AgBi2SbS6 (No. 146) by r²SCAN+rVV10 -> upper bound on the ideal switching field 44.7 MV/cm